Computed values

compound	symmetry	theory	result
RuOF	No. 92	r2SCAN	lightness in the CIE L*a*b* color space 63; a* -3; CIE b* -2; CIELAB chroma C* 4
Ag₃UCl₂F₆	No. 12	HSE06	calculated E_gap 3.0 eV